reaction CH3OH* → CH3* + OH* on Ru(0001) precovered with 5.9 CH3 per nm², 1.02 nm² of surface per periodic cell by RPBE//rev-vdW-DF2 → reverse activation barrier from the separately adsorbed products 1.96 eV, saddle-point energy with respect to the gaseous reactant 1.67 eV, E_TS(covered) − E_TS(clean), both relative to the gas phase -0.03 eV
reaction NiCl2* → NiCl* + Cl* on Ni-terminated δ-Ni2Si(100) (axes b < a < c) precovered with 5.7 Cl per nm², 1.05 nm² of surface per periodic cell by RPBE//rev-vdW-DF2 (remark: an adsorbed state may be short-lived; the saddle has no imaginary mode on a rigid slab) → reverse activation barrier from the separately adsorbed products 0.97 eV
SiH₄* + I* → SiH₃* + HI* at the Si-terminated (101̄2) facet of TaSi₂ with 6.5 I per nm² already preadsorbed, 1.53 nm² of surface per periodic cell by rev-vdW-DF2 (remark: this method missed its lab check on clean surfaces' barriers; the surface itself rearranges; an adsorbed state may be short-lived; the layer rearranges into a higher form than its reference, and a lower one may exist; the barrier may be far too high, as the path may not begin at the reactant's lowest pose; the search may have missed a lower arrangement of the layer) → reverse activation barrier from the separately adsorbed products 0.74 eV
SiHCl₃(ads) → SiHCl₂(ads) + Cl(ads) on NbSi₂(101̄2) (Si termination, Si precoverage 13.7 nm⁻²), 1.53 nm² of surface per periodic cell by RPBE//rev-vdW-DF2 (remark: the surface itself rearranges; the layer has a lower arrangement that the search missed) → reverse activation barrier from the separately adsorbed products 2.26 eV
SiH₃CH₃* → SiH₂CH₃* + H* step on Si-terminated Mo₃Si(110) at a CH₃ precoverage of 7.4 nm⁻², 1.35 nm² of surface per periodic cell by RPBE//rev-vdW-DF2 (remark: the layer rearranges into a lower form than its reference; the layer has a lower arrangement that the search missed; the layer rearranges into a higher form than its reference, and a lower one may exist) → reverse activation barrier from the separately adsorbed products 0.79 eV
SiHCl₃* → SiHCl₂* + Cl* on Co-precovered Co/Si-terminated CoSi(100) (20.5 Co/nm²), 1.17 nm² of surface per periodic cell by rev-vdW-DF2 (remark: this method missed its lab check on clean surfaces' barriers; an adsorbed state may be short-lived; further bonds break past the saddle) → reverse activation barrier from the separately adsorbed products 2.62 eV
the reaction SiH3CH3* → CH3* + SiH3* on Si-terminated PtSi(011) (axes b < a < c) precovered with 17.7 Pt per nm², 1.58 nm² cell by optB88-vdW//rev-vdW-DF2 (remark: the same calculation in rev-vdW-DF2 missed its lab check on clean surfaces' barriers; a bond is so stretched that an adsorbate may be little more than its pieces; only an estimate, as no saddle converged) → reverse activation barrier from the separately adsorbed products 1.94 eV
the reaction SiCl2* → SiCl* + Cl* on Si-terminated CoSi2(111) precovered with 10.8 O per nm², 1.12 nm² cell by optB88-vdW//rev-vdW-DF2 (remark: the same calculation in rev-vdW-DF2 missed its lab check on clean surfaces' barriers; the surface itself rearranges; the layer rearranges into a lower form than its reference; an adsorbed state may be short-lived; the layer has a lower arrangement that the search missed; may include a further rebuilding of the surface; only an estimate, as no saddle converged) → reverse activation barrier from the separately adsorbed products 1.12 eV
the reaction O2* → 2 O* on Si-terminated tetragonal WSi2(112) precovered with 12.9 O per nm², 1.24 nm² cell by r²SCAN+rVV10//rev-vdW-DF2 (remark: the same calculation in rev-vdW-DF2 missed its lab check on clean surfaces' barriers; the surface itself rearranges; the layer rearranges into a higher form than its reference, and a lower one may exist; may include a further rebuilding of the surface) → reverse activation barrier from the separately adsorbed products 5.06 eV
reaction SiH₃CH₃* → CH₃* + SiH₃* on Ru/Si-terminated CsCl-type RuSi(110) precovered with 14.4 Si per nm², 0.97 nm² of surface per periodic cell by rev-vdW-DF2 (remark: this method missed its lab check on clean surfaces' barriers; the surface itself rearranges; the layer rearranges into a higher form than its reference, and a lower one may exist) → reverse activation barrier from the separately adsorbed products 2.45 eV
the reaction SiH2Cl2* → SiH2Cl* + Cl* on Ni/Si-terminated NiSi(111) precovered with 1.9 (EtCp) per nm², 1.54 nm² cell by rev-vdW-DF2 (remark: this method missed its lab check on clean surfaces' barriers; only an estimate, as no saddle converged) → reverse activation barrier from the separately adsorbed products 1.43 eV
elementary step AlH(CH₃)₂* → AlH(CH₃)* + CH₃* over the Al/Rh termination of RhAl(110) after deposition of 15.8 Al atoms per nm², 1.01 nm² of surface per periodic cell by optB88-vdW//rev-vdW-DF2 (remark: the same calculation in rev-vdW-DF2 missed its lab check on clean surfaces' barriers; the surface itself rearranges; an adsorbed state may be short-lived) → reverse activation barrier from the separately adsorbed products 0.22 eV
NH₃* + F* → NH₂* + HF* on Rh(111) predosed to 11.9 F per nm², 1.01 nm² of surface per periodic cell by RPBE//rev-vdW-DF2 (remark: an adsorbed state may be short-lived; the layer rearranges into a higher form than its reference, and a lower one may exist; the barrier may be too high, as the path starts above the reactants' lowest state; the saddle has no imaginary mode on a rigid slab) → reverse activation barrier from the separately adsorbed products 1.50 eV
the reaction CH3CH2I* → CH2CH2I* + H* on Mo(110) precovered with 10.7 CO per nm², 1.12 nm² cell by RPBE//rev-vdW-DF2 (remark: the barrier may be too high, as the path starts above the reactants' lowest state; further bonds break past the saddle; the top lies below the separated reactants or products) → reverse activation barrier from the separately adsorbed products -0.07 eV, saddle-point energy with respect to the gaseous reactant 3.06 eV
decomposition of N₂O* to N₂* + O* over Ir(111) in the presence of coadsorbed cyclopentadienyl (Cp) at 1.9 nm⁻², 1.61 nm² of surface per periodic cell by optB88-vdW//rev-vdW-DF2 (remark: the same calculation in rev-vdW-DF2 missed its lab check on clean surfaces' barriers; the layer has a lower arrangement that the search missed; counts from the reactant's rearranged layer; the top may be too high, as its layer is in a higher form than the reactant's) → reverse activation barrier from the separately adsorbed products 2.14 eV, saddle-point energy with respect to the gaseous reactant -0.80 eV
reaction CuI* → Cu* + I* on Al-terminated θ-CuAl2(001) precovered with 6.8 I per nm², 1.46 nm² of surface per periodic cell by rev-vdW-DF2 (remark: this method missed its lab check on clean surfaces' barriers; the surface itself rearranges; an adsorbed atom has sunk below the surface; an adsorbed state may be short-lived; the saddle has no imaginary mode on a rigid slab; the saddle is mainly another motion than the bond's breaking; a reactant or product has no intact minimum) → reverse activation barrier from the separately adsorbed products 0.27 eV
reaction SiH4* → SiH3* + H* on Si-terminated tetragonal MoSi2(112) precovered with 3.6 (Cp) per nm², 1.65 nm² of surface per periodic cell by rev-vdW-DF2 (remark: this method missed its lab check on clean surfaces' barriers; the layer rearranges into a higher form than its reference, and a lower one may exist; the barrier may be too high, as the path starts above the reactants' lowest state; the search may have missed a lower arrangement of the layer) → reverse activation barrier from the separately adsorbed products 1.31 eV
SiHCl₃* scission to SiHCl₂* + Cl* on Si-terminated NiSi₂ (111) precovered by 8.7 Cl nm⁻², 1.15 nm² of surface per periodic cell by optB88-vdW//rev-vdW-DF2 (remark: the same calculation in rev-vdW-DF2 missed its lab check on clean surfaces' barriers; the surface itself rearranges; the layer rearranges into a higher form than its reference, and a lower one may exist; an adsorbed state may be short-lived; the barrier may be too high, as the path starts above the reactants' lowest state) → reverse activation barrier from the separately adsorbed products 1.04 eV